First-principles data

| crystal | system | method | remark | Arrhenius activation energy of molecular desorption (250 °C) [eV] | log10 of the prefactor of molecular desorption in s⁻¹ (250 °C) | log10 of the rate constant of molecular desorption in s⁻¹ (150 °C) | log10 of the rate constant of molecular desorption in s⁻¹ (250 °C) | log10 of the rate constant of molecular desorption in s⁻¹ (350 °C) | log10 of the rate constant of molecular desorption in s⁻¹ (450 °C) |
|---|---|---|---|---|---|---|---|---|---|
| amorphous HfO2 with 6.7×10¹⁴ OH/cm² | H2O adsorbed on a full inhibitor layer of HCOOH (bound by HCOOH + OH* → CHO2* + H2O; 6.7 per nm²), cell footprint 1.19 nm² | transition-state theory on r2SCAN+rVV10 | this method missed its lab check on layers' densities and losses; one patch of a glass that a learned potential made | 0.67 | 16.6 | 8.5 | 10.1 | 11.1 | 11.8 |